crystal; system; method; remark; result
(111)-oriented CoSi₂ with a bare surface ending in the atomic planes Si, Co, Si; "Cl atom (in Cl3Zr; bonded to Zr) of reacted ZrCl4 (split into Cl3Zr (on Co and Si) and Cl (on Co and Si)), at a coverage of 0.91/nm²"; r2SCAN ΔSCF on r2SCAN+rVV10 geometries; "its lab check passed, but had no case like this; other products may be lower"; Cl 2p3/2 core-electron binding energy (CEBE) from EF on a scale anchored to one measured line 198.06 eV
bare a-InGaZnO₄; "Cl atom (in ClH2Si; bonded to Si, and to Zn of the surface) of reacted SiH2Cl2 (split into ClH2Si (on O and Zn) and Cl (on Ga)), at a coverage of 0.86/nm²"; PBEsol ΔSCF on r2SCAN+rVV10 geometries; "its lab check passed, but had no case like this; one small patch, and a learned potential made the glass; other products may be lower"; Cl 2p3/2 binding energy (referenced to the vacuum level of the adsorbate-free surface, calibrated to one measured line) 206.01 eV
pristine Cu(111); "Cl atom (bonded to Zr, and to Cu of the surface; one of 4 alike) of intact adsorbed ZrCl4, at a coverage of 1.14/nm²"; PBEsol ΔSCF on r2SCAN+rVV10 geometries; its lab check passed, but had no case like this; Cl 2p3/2 core-electron binding energy (CEBE) from EF on a scale anchored to one measured line 198.46 eV
bare Mo(110); "Cl atom (in Cl2Ti; bonded to Ti, and to Mo of the surface; one of 2 alike) of reacted TiCl4 (split into Cl2Ti (on Mo) and 2 × Cl (on Mo)), coverage 0.89 per nm²"; PBEsol ΔSCF on r2SCAN+rVV10 geometries; "its lab check passed, but had no case like this; other products may be lower"; Cl 2p3/2 core-electron binding energy (CEBE) from EF on a scale anchored to one measured line 199.00 eV
bare bixbyite Y2O3(111); "Cl atom (in ClMoO2; bonded to Mo, and to Y of the surface) of reacted MoO2Cl2 (split into ClMoO2 (on O and Y) and Cl (on Y)), coverage 0.52 per nm²"; PBEsol ΔSCF on r2SCAN+rVV10 geometries; "its lab check passed, but had no case like this; other products may be lower"; Cl 2p3/2 binding energy (referenced to the vacuum level of the adsorbate-free surface, calibrated to one measured line) 203.38 eV
AlN(0001) with NH₂ (θ = 3/4) and NH₃ (θ = 1/4) coadsorbed on separate top-layer Al atoms; "Cl atom (in Cl3Si; bonded to Si; one of 3 alike) of reacted SiCl4 (split into Cl3H2NSi (with NH2 from the slab, with no bond to the surface) and Cl (on Al)), at a coverage of 1.00/nm²"; r2SCAN ΔSCF on r2SCAN+rVV10 geometries; "its lab check passed, but had no case like this; the slab has an unscreened polarization field; the slab's own field lowers the top's lines by roughly 0.55 eV against the substrate's; other products may be lower"; Cl 2p3/2 binding energy (referenced to the vacuum level of the adsorbate-free surface, calibrated to one measured line) 204.71 eV
0.25 ML O(hcp)/Ru(0001)-(2×2); "Cl atom (in ClMoO2; bonded to Mo) of reacted MoO2Cl2 (split into ClMoO2 (on O and Ru) and Cl (on Ru)), at a coverage of 0.99/nm²"; PBEsol ΔSCF on r2SCAN+rVV10 geometries; "its lab check passed, but had no case like this; other products may be lower"; Cl 2p3/2 core-electron binding energy (CEBE) from EF on a scale anchored to one measured line 198.40 eV
pristine RuAl (110) facet; Cl atom (bonded to H, and to Ru of the surface) of intact adsorbed HCl, at a coverage of 1.00/nm²; RPBE ΔSCF on r2SCAN+rVV10 geometries; "its lab check passed, but had no case like this; at best metastable, as a reacted form is lower"; Cl 2p3/2 core-electron binding energy (CEBE) from EF on a scale anchored to one measured line 200.64 eV
dried a-SiO₂ slab with a free OH coverage of 1.4 nm⁻² and strained Si exposed at the surface; "Cl atom (in Cl5Si2; bonded to Si; one of 5 alike) of reacted Si2Cl6 (split into Cl5Si2 (on O) and Cl (on Si)), at a coverage of 0.69/nm²"; PBEsol ΔSCF on r2SCAN+rVV10 geometries; "its lab check passed, but had no case like this; one small patch, and a learned potential made the glass; the surface is metastable, as it has a lower form; other products may be lower"; Cl 2p3/2 binding energy (referenced to the vacuum level of the adsorbate-free surface, calibrated to one measured line) 205.82 eV
bare NiSi(010), in the setting Pnma, whose b is the shortest axis; Cl atom (bonded to Si, and to Si of the surface) of intact adsorbed SiCl4, coverage 0.89 per nm²; r2SCAN ΔSCF on r2SCAN+rVV10 geometries; "its lab check passed, but had no case like this; the thin slab distorts; the surface is metastable, as it has a lower form; at best metastable, as a reacted form is lower"; Cl 2p3/2 core-electron binding energy (CEBE) from EF on a scale anchored to one measured line 199.71 eV
pristine Ir(111); "Cl atom (in Cl5W; bonded to W, and to Ir of the surface; one of 4 alike) of reacted WCl6 (split into Cl5W (on Ir) and Cl (on Ir)), at a coverage of 0.98/nm²"; r2SCAN ΔSCF on r2SCAN+rVV10 geometries; "its lab check passed, but had no case like this; other products may be lower"; Cl 2p3/2 core-electron binding energy (CEBE) from EF on a scale anchored to one measured line 198.22 eV
Si(100)(2×1) with 0.5 ML NH₂ and 0.5 ML H paired on each dimer, with NH₂ confined to one side of the row; "Cl atom (bonded to Si of the surface; accepting an H bond from N) of reacted SiH2Cl2 (split into ClH4NSi (with NH2 from the slab, with no bond to the surface) and Cl (on Si)), at a coverage of 0.85/nm²"; r2SCAN ΔSCF on r2SCAN+rVV10 geometries; "its lab check passed, but had no case like this; other products may be lower"; Cl 2p3/2 binding energy (referenced to the vacuum level of the adsorbate-free surface, calibrated to one measured line) 203.43 eV